At the PBEsol level, Ca₂S₅O (space group C2) shows an average electron effective mass of 0.89 m₀.